DFT results

At the optB88-vdW//rev-vdW-DF2 level, breakdown of CH3N(C)CH3 already adsorbed on Al/Ni-terminated NiAl(110) into N(CH3)2* and adsorbed C (remark: the same calculation in rev-vdW-DF2 missed its lab check) shows an activation energy from the adsorbed reactant of 0.82 eV.
According to optB88-vdW//rev-vdW-DF2, the surface reaction cyclo[CCCH2CH2CHCHCH2CH2](ads) → cyclo[CCCH2CH2CHCHCH2CH](ads) + H(ads) on Ru(0001) (remark: the same calculation in rev-vdW-DF2 missed its lab check) has an activation energy from the adsorbed reactant of 0.44 eV.
At the RPBE//rev-vdW-DF2 level, the reaction Co(iPr-amd)2* → Co(CH3CH(CH3)NC(CH2)NCH(CH3)CH3)(iPr-amd)* + H* on Si-terminated CoSi2(111) precovered with 5.4 Cl per nm² (1.49 nm² cell, iPr-amd: N,N'-diisopropylacetamidinate) (remark: includes a transfer of charge that depends on the cell, and is probably overstated; may be bound too weakly, as this method favours another spin) shows an activation energy from the adsorbed reactant of 2.06 eV.
According to r2SCAN+rVV10//rev-vdW-DF2, the reaction Ir(MeCp)(chd)* → Ir(cyclo[C(CH2)CHCHCHCH])(chd)* + H* on Ir(111) (chd: 1,3-cyclohexadiene) (remark: the same calculation in rev-vdW-DF2 missed its lab check) has an activation energy from the adsorbed reactant of 0.62 eV and a transition-state energy relative to the gas-phase reactant of -0.95 eV.
According to rev-vdW-DF2, N2* → 2 N* on Mo(110) (remark: this method missed its lab check) has an activation energy from the adsorbed reactant of 0.62 eV and a transition-state energy relative to the gas-phase reactant of -0.99 eV.
At the r2SCAN+rVV10//rev-vdW-DF2 level, the elementary step Ti(NH)F2* → TiF2* + NH* on TiN(100) with mixed N/Ti termination (remark: the same calculation in rev-vdW-DF2 missed its lab check; the barrier may be too low, as DFT didn't follow the whole path) shows an activation energy from the adsorbed reactant of 2.45 eV.
According to rev-vdW-DF2, the reaction CH3CHCH2N(CH3)CH3* → CH3CHCH2* + N(CH3)2* on Al-terminated θ-CuAl2(001) (remark: this method missed its lab check) has an activation energy from the adsorbed reactant of 1.09 eV.
According to r2SCAN+rVV10//rev-vdW-DF2, I loss from SiBr2I* to give SiBr2* and I* on Si-terminated C49-TiSi2(021) (a axis shortest, b axis longest) (remark: the same calculation in rev-vdW-DF2 missed its lab check; the surface itself rearranges; a bond is so stretched that an adsorbate may be little more than its pieces; a lower path, on which other bonds change too, may exist; the barrier may be far too high, as the path may not begin at the reactant's lowest pose) has an activation energy from the adsorbed reactant of 0.36 eV.
At the RPBE//rev-vdW-DF2 level, the reaction Ta((CH3)3CNH)(NH)* → Ta((CH3)3CN)(NH)* + H* on N-terminated ε-TaN(10-11) shows an activation energy from the adsorbed reactant of 0.81 eV.
At the optB88-vdW//rev-vdW-DF2 level, the loss of CH3* from Al(CH3)* to leave Al* on the Rh(111) facet (remark: the same calculation in rev-vdW-DF2 missed its lab check) shows an activation energy from the adsorbed reactant of 1.03 eV.
At the RPBE//rev-vdW-DF2 level, scission of BBB* into B2* and B* on the (011) face of IrSi terminated by Si (axes b < a < c) (remark: the saddle has no imaginary mode on a rigid slab) shows an activation energy from the adsorbed reactant of 0.66 eV.
At the r2SCAN+rVV10//rev-vdW-DF2 level, Al(CH3CH(CH2)CH3)Br* → AlBr* + CH3CH(CH2)CH3* on the Al-terminated γ-TiAl(110) surface (remark: the same calculation in rev-vdW-DF2 missed its lab check; the slab's lower magnetic state isn't used) shows an activation energy from the adsorbed reactant of 0.42 eV.
At the RPBE//rev-vdW-DF2 level, the reaction CHNH* → CNH* + H* on Mo/N-terminated β-Mo2N(001) shows an activation energy from the adsorbed reactant of 0.62 eV.
At the RPBE//rev-vdW-DF2 level, the elementary step Al(C2H5)Cl2* → AlCl2* + C2H5* on CoAl(110) with mixed Al/Co termination shows an activation energy from the adsorbed reactant of 0.77 eV and a transition-state energy relative to the gas-phase reactant of 0.02 eV.
At the rev-vdW-DF2 level, the decomposition of adsorbed Al(N(CH3)2)F2 to surface-bound Al(N(CH3)2)F and one F adatom on the Al-terminated (100) surface of RuAl (remark: this method missed its lab check) shows an activation energy from the adsorbed reactant of 1.07 eV and a transition-state energy relative to the gas-phase reactant of -1.89 eV.
According to rev-vdW-DF2, the reaction cyclo[CCCHCHCCCHCH]* → CHCHCCCHCHCC* on Al/Ir-terminated IrAl(110) (remark: this method missed its lab check) has an activation energy from the adsorbed reactant of 1.91 eV.